Calculated properties

- Sr₂CuP₂O₈ (C2/m): LDA (remark: doubtful: it includes the strain energy of another functional's geometry) E_f -2.76 eV atom⁻¹
- AuTaNbSb₃ (I2₁2₁2₁): HSE06 (remark: doubtful: it includes the strain energy of another functional's geometry) E_f -0.18 eV atom⁻¹
- Ti₃Au₃Zn₃Al₂Ga (P1̄), P-1 order with 44% unlike pairs: BEEF-vdW calculated VBM–CBM gap 0.00 eV
- ordered Cs₀.₅K₂.₅Sb (P3m1): HSE06 calculated minimum direct band gap 0.904 eV, directionally averaged hole effective mass (harmonic mean) 1.556 m0
- Pb₂CdSnS₄ (P4mm): r2SCAN cell volume per atom 24.9 Å³ per atom
- CsNaBr2 (P4/nmm), -1.5% biaxial strain in the (001) plane: HSE06 (remark: doubtful) directionally averaged hole effective mass (harmonic mean) 1.188 m0
- Hf3Zr3N2 (R32), at 9 GPa: PET-MAD-S 1.6 (machine-learned potential) cell volume per atom 16.6 Å³ per atom
- PtZn₈ (I4/mmm): HSE06 E_f -0.18 eV atom⁻¹